Computed values

[harmonic transition-state theory on rev-vdW-DF2] *OOH → *O₂ + *H over Rh(111) (remark: this method missed its lab check on barriers; the barrier may be far too high, as the path may not begin at the reactant's lowest pose; only an estimate, as no saddle converged): log10 of the site-normalized backward rate constant in s⁻¹ at unit coverages, 300 °C = 6.5
[harmonic transition-state theory on RPBE//rev-vdW-DF2] I dissociation step SiI₃N(C(CH₃)(NCH(CH₃)₂))(CH(CH₃)₂)(ad) → SiI₂N(C(CH₃)(NCH(CH₃)₂))(CH(CH₃)₂)(ad) + I(ad) on the Co/Si-terminated CoSi(100) slab (remark: only an estimate, as no saddle converged): log10 of the site-normalized backward rate constant in s⁻¹ at unit coverages, 300 °C = 8.1, log₁₀ of the surface reaction probability per collision from the gas phase at 300 °C = -6.2